DFT-HSE06 predicts that Ta on Si's site in diamond cubic Si (Fd-3m) (charge 0, spin 1/2, about D2d symmetry, nucleus: Ta with 4 Si at 2.51 Å, part of the defect and with the most spin) (remark: transition-metal guests' couplings missed their lab check; the orbital term is left out, and may be large; the isotropic part lacks core polarization; in a test radical the isotropic part was over 25% off the all-electron value) has a tantalum-181 axial hyperfine constant (A∥ − a)/2 of -42.8 MHz.
r2SCAN on HSE06 geometries predicts that the tantalum interstitial (Ta_i) in beta-Si3N4 (charge +2, spin 3/2, about S6 symmetry, nucleus: Ta with 6 N at 2.37 Å, part of the defect and with the most spin) (remark: transition-metal guests' couplings missed their lab check; the orbital term is left out, and may be large; the isotropic part lacks core polarization; in a test radical the isotropic part was over 25% off the all-electron value) has a tantalum-181 axial hyperfine constant (A∥ − a)/2 of -4.48 MHz.
DD-PBE0 on HSE06 geometries predicts that the tantalum interstitial (Ta_i) in 4H-SiC (#186) (4H polytype, charge 0, spin 1/2, about C3v symmetry, nucleus: Ta with 6 C at 2.19 to 2.36 Å and 6 Si at 2.25 to 2.48 Å, part of the defect and with the most spin) (remark: transition-metal guests' couplings missed their lab check; the orbital term is left out, and may be large; the isotropic part lacks core polarization) has a tantalum-181 axial hyperfine constant (A∥ − a)/2 of 30.0 MHz.
DD-PBE0 on HSE06 geometries predicts that tantalum incorporated on the hafnium sublattice (Ta_Hf) in monoclinic HfO2 (charge 0, spin 1/2, about C1 symmetry, nucleus: Ta with 7 O at 2.01 to 2.22 Å, part of the defect and with the most spin) (remark: transition-metal guests' couplings missed their lab check; the orbital term is left out, and may be large; the isotropic part lacks core polarization) has a tantalum-181 axial hyperfine constant (A∥ − a)/2 of 76.9 MHz.